Calculated properties

a mean-field microkinetic model on optB88-vdW//rev-vdW-DF2 (worse than guessing on published processes) predicts that thermal ALD of Rh on Rh(100) from Rh(MeCp)(chd), then O₃ (doses: 10 Pa for 2 s then 100 Pa for 10 s, with 5 s purges, chd: 1,3-cyclohexadiene) (remark: this model missed its lab check; the model has no sink for the precursor's carbon, so any that stays limits growth; no sign that the precursor is stable; saturation is unsure, as dense layers rebuild the surface) has a highest temperature of the ALD window (scanned from 50 to 400 °C) of 400 °C.
a mean-field microkinetic model on optB88-vdW//rev-vdW-DF2 (worse than guessing on published processes) predicts that thermal ALD of Ru on Ru(10-11) from Ru(tmm)(CO)3, then O3 (doses: 10 Pa for 2 s then 100 Pa for 10 s, with 5 s purges, tmm: trimethylenemethane) (remark: this model missed its lab check; the model has no sink for the precursor's carbon, so any that stays limits growth; no sign that the precursor is stable; saturation is unsure, as dense layers rebuild the surface) has a highest temperature of the ALD window (scanned from 50 to 400 °C) of 400 °C.
a mean-field microkinetic model on r2SCAN+rVV10//rev-vdW-DF2 (worse than guessing on published processes) predicts that thermal ALD of Ir on Ir(111) from Ir(CH2CHCH2)(CO)3, then H2O2 (doses: 10 Pa for 2 s then 100 Pa for 10 s, with 5 s purges) (remark: this model missed its lab check; the model has no sink for the precursor's carbon, so any that stays limits growth; no sign that the precursor is stable; near this end, growth that counts as self-limited may still rise with the dose) has a highest temperature of the ALD window (scanned from 50 to 400 °C) of 300 °C.